DFT results

Crystal, Symmetry, Case, Method, Remark, Result
"(Ca, Hf)-codoped w-AlN with Ca on 16.7% and Hf on 16.7% of cation sites", -, "(0001) thin film under +3% biaxial strain, one quasirandom Al32Ca8Hf8N48 supercell", PBEsol, not checked against measurements, piezoelectrically stiffened longitudinal sound velocity along the c axis 6.73 km s⁻¹
SiMe3(NMe2) adsorbed on bare monoclinic ZrO2(-111), -, "coverage 0.75 per nm², intact", RPA+rSE@PBEsol//r2SCAN+rVV10, not checked against measurements, E_ad (negative values indicate attraction to the surface) -1.38 eV
gaseous 2-dimethylaminoethanol (Hdmae), -, "N atom (bonded to 3 C), in the isolated-molecule limit", PBEsol ΔSCF on r2SCAN+rVV10 geometries, -, N 1s XPS binding energy on the vacuum scale with single-line experimental calibration 405.18 eV; N 1s CLS relative to N coordinated to 3 H in an isolated NH3 molecule -0.34 eV
gaseous ZrClBr2, -, name: dibromochlorozirconium, r2SCAN-D4//ωB97X-D3(BJ), not checked against measurements, adiabatic ionisation potential (AIP) 7.65 eV; vertical EA 1.22 eV
"vacancy-compensated Mg-doped Pca2₁ ZrO2, Mg on 3.12% of cation sites and vacancies on 1.56% of O sites", -, "(111)-oriented film at 0% epitaxial strain, biaxial, one Zr31MgO63 special quasirandom structure, uniform switching in which polar layers become spacers and vice versa", LDA, not checked against measurements, "activation barrier for ferroelectric switching 41.0 meV per formula unit; E_reversed − E_initial (dopants fixed in place) 21.6 meV per formula unit; c-axis spontaneous polarization, half the polarization change on switching 52.1 μC/cm2"
reactant complex (RC) for WCl5 + Si(CH3)(OSiH3)3 → W(CH3)Cl4 + SiCl(OSiH3)3 in the gas phase, -, doublet; second reactant: a molecular model of a methyl; surface modeled: a low-k organosilicate, ωB97X-D3(BJ), -, Si-Cl bond distance (bond that forms during the reaction) 3.41 Å; Mayer bond index of the Si-Cl bond that the reaction creates 0.04
"hydroxylated α-Al2O3(0001), with 15.3 bridging OH per nm²", -, "reaction O-H* + MoCl5 → O-MoCl4* + HCl (first ligand exchange), 1.37 nm² cell", transition-state theory on r2SCAN+rVV10, this method missed its lab check on barriers, log10 of the rate coefficient in s⁻¹ for the barrier crossing out of an intermediate at 100 °C 6.8; log10 of the rate coefficient in s⁻¹ for the barrier crossing out of an intermediate at 200 °C 8.2; log10 of the rate coefficient in s⁻¹ for the barrier crossing out of an intermediate at 300 °C 9.2; log10 of the rate coefficient in s⁻¹ for the barrier crossing out of an intermediate at 400 °C 9.9
reaction Al(CH3)3* → Al(CH3)2* + CH3* on Al-terminated RuAl(100) precovered with 6.5 CH3 per nm², -, in-plane cell area 1.07 nm², optB88-vdW//rev-vdW-DF2, "the same calculation in rev-vdW-DF2 missed its lab check on clean surfaces' barriers; the layer rearranges into a higher form than its reference, and a lower one may exist; only an estimate, as no saddle converged; it binds differently on the clean surface", "change in apparent activation energy relative to the clean surface, both measured from the gas phase 1.29 eV"
hydrogen interstitial (H_i) in a-In-Ga-Zn-O with In:Ga:Zn = 5:1:3, -, "averaged over O sites coordinated by 1 In, 1 Ga and 2 Zn", r2SCAN, a learned potential made the glass; not checked against measurements, ΔE vs the average O site for the +1 charge state 0.13 eV
amorphous 1:1:4 indium-gallium-zinc oxide, -, "O atom (neighbours Ga at 1.80 Å (which has 4 O), Zn at 1.96 Å (4 O), In at 2.16 Å (5 O); 2.72 Å from the defect) at interstitial H (charge -1; as H on metal; nearest metals Zn at 1.6 Å, Zn at 1.9 Å, Zn at 2.6 Å, Zn at 2.8 Å and Zn at 2.9 Å)", r2SCAN ΔSCF, "not checked against measurements; a learned potential made the glass; usually not the lowest form at this charge; includes a lasting rearrangement of the glass; without the cell's charged background, about 0.2 eV higher per unit of positive charge", "O 1s chemical shift in binding energy, referenced to the average of all O sites in the defect-free film -0.16 eV"
reaction MoI* → Mo* + I* on Mo/N-terminated β-Mo2N(001), -, -, rev-vdW-DF2, this method missed its lab check, activation energy from the adsorbed reactant 0.15 eV
ZnInGaO4 (IGZO), R3m, "La incorporated on the Zn sublattice (La_Zn), ordered approximant, 1e20 defects/cc, each with charge +1, excl. free-carrier scattering, directional avg.", r2SCAN + T-matrix and Boltzmann transport, "this method missed its lab check on dopants that give free carriers; the defect's scattering is probably a little low; the real, disordered material conducts heat much less well", lattice contribution to thermal conductivity at 300 K including boundary scattering with L_b = 20 nm 4.72 W/(m K); lattice contribution to thermal conductivity at 300 K including boundary scattering with L_b = 100 nm 7.06 W/(m K); lattice contribution to thermal conductivity at 300 K including boundary scattering with L_b = 1000 nm 9.94 W/(m K)
Si (elemental silicon), Fd-3m, "Si-site Sc at the (111) ESF, charge state -1, relative to its bulk site", PBEsol on rescaled r2SCAN geometries (VASP), not checked against measurements; a lower structure may be missing, segregation energy in a cubic-stacked layer 1.2 Å from the fault centre -0.367 eV; segregation energy in a hexagonally stacked layer 2.0 Å from the fault centre 0.001 eV
cubic gallium monoarsenide, -, "Pt incorporated on the Ga sublattice (Pt_Ga), total magnetization (μB): 2 for q = +1, 3 for q = 0", HSE06, "the spin is unsure; such barriers missed their lab check, and real ones can be far lower", "classical activation energy for electron capture at charge +1, from the CC diagram 2.21 eV; Marcus activation energy for hole capture by the defect in charge state 0 0.03 eV"
one H2 molecule on free-standing monolayer h-BN with a ten-atom hole (two fused rings) whose 8 rim atoms each carry one H, -, "the relaxed defect's two sides differ, and one is called the upper", transition-state theory on HSE06-D3(BJ) on r2SCAN+rVV10 geometries, "not checked against measurements; rough, by a factor of ten or more; no tunnelling", "per-pore rate of crossing the membrane barrier as log₁₀(r/s⁻¹), from the free gas at 25 °C and 1 bar 5.8; per-pore rate of crossing the membrane barrier as log₁₀(r/s⁻¹), from the free gas at 400 °C and 1 bar 7.1"
O vacancy with Mg in place of Hf beside it near the interface of amorphous HfO2 on amorphous InGaZnO4, -, 0.0 angstroms inside the HfO2 (amorphous) from interface 1, r2SCAN, one site in one model; shallow levels aren't counted; includes a wider rearrangement of the stack, stable charge state q for any E_F in the a-InGaZnO4 gap 0.00 e
the reaction CH3N(CH3)CH2CN(CH2)CH3* → CH3N(CH3)CH2CN(CH)CH3* + H* on Al/Co-terminated CoAl(110), -, -, RPBE//rev-vdW-DF2, not checked against measurements, ΔE of reaction with adsorbates at infinite separation -0.41 eV
α-cristobalite SiO2(101) surface with a single-silanol density of 4.9 nm⁻², -, "reaction O-AlMe(OiPr)* + H → O-Al(OiPr)(CH2)* + H2 (hydrogen abstraction by a radical; following O-H* + AlMe2(OiPr) → O-AlMe(OiPr)* + CH4; the grafted Al is bonded to one O and one OH of the surface), A = 1.63 nm² per surface cell", RPBE//r2SCAN+rVV10, not checked against measurements, "barrier height referenced to the adsorbed state 0.15 eV; ΔE‡ measured from the infinitely separated reactants 0.23 eV; reverse barrier from the adsorbed products 0.39 eV; overall barrier height, largest energy difference between any state and a later, higher one, counting desorption 0.23 eV"
reaction H2* + Cl* → HCl* + H* on Al-terminated θ-CuAl2(001) precovered with 9.6 Cl per nm², -, in-plane cell area 1.46 nm², r2SCAN+rVV10//rev-vdW-DF2, not checked against measurements; the surface itself rearranges; an adsorbed state may be short-lived; the layer has a lower arrangement that the search missed; may include a further rebuilding of the surface, ΔE of reaction with adsorbates at infinite separation 0.60 eV
non-crystalline Ga-Zn oxide of metal composition Ga:Zn = 1:1, -, "Zn atom (bonded to 5 O; 3.14 Å from the defect) at an O vacancy (charge 0; the missing O was bonded to 3 Ga; nearest metals Ga at 1.5 Å, Ga at 1.7 Å, Ga at 2.7 Å, Zn at 3.1 Å and Zn at 3.2 Å)", r2SCAN, not checked against measurements; a learned potential made the glass; with the core hole its sign may differ, initial-state Zn 1s core-level binding energy shift relative to the Zn average in the defect-free film -0.08 eV; initial-state Zn 1s core-level binding energy shift relative to the same atom in the defect-free structure 0.18 eV
4-layer stack of H-MoTe2 in AbA BcB CaC AbA stacking, -, "stacking listed bottom to top, anions in uppercase", r2SCAN+rVV10, -, cell parameter a (kept at the isolated-layer value) 3.536 Å
gaseous CClBr3, -, name: tribromochloromethane, r2SCAN-D4//ωB97X-D3(BJ), not checked against measurements; the ion is at best metastable, "ionization energy (adiabatic, cation rearranged) 9.86 eV"
Cu at the (10-11)[1-210] symmetric tilt grain boundary in hcp Ru, -, "substituting for Ru, 1.52 solute atoms per nm²", PBEsol + Landauer transport, the same calculation in r2SCAN missed its lab check on pure metals' clean boundaries; may not be converged, "increase in resistance-area product over the clean boundary 0.137 fΩ m²; specific resistance 0.421 fΩ m²; ⟨R⟩, average electron reflection probability 40.5 %; Landauer conductance divided by cross-sectional area 0.9623 ×10¹⁵ S/m²"
"vacancy-compensated Sr-doped Pca2₁ ZrO2, Sr on 6.25% of cation sites and vacancies on 3.12% of O sites", -, "unstressed, one Zr30Sr2O62 SQS, uniform polarization inversion, SA-type oxygen displacement across the cation planes, Pbcm structure on the path", r2SCAN, not checked against measurements, "activation barrier for ferroelectric switching 126.9 meV per formula unit; E_reversed − E_initial (dopants fixed in place) 0.1 meV per formula unit; c-axis spontaneous polarization, half the polarization change on switching 63.5 μC/cm2"